Simulation summary

CaRuCoO₆ in P3̄1m, in the unit cell of SrRuCoO₆ / HSE / magnetic moment 0.16 μB per atom
Mn₂Pt₃Al in P4mm, in the unit cell of Mn₂Au₃Al / r²SCAN / magnetic moment 1.46 μB per atom
USSe in Pnma, under uniaxial strain of +0.5% in the [100] direction / MVS (remark: doubtful: the run may have ended in a false, metastable or unconverged electronic or spin state) / magnetic moment 0.67 μB per atom; vs experimental value: unstrained USSe (PbCl2 type, Pnma): saturation moment per atom 0.333 μB
MgMn4SeTe4 in R3m / HSE / magnetic moment 2.00 μB per atom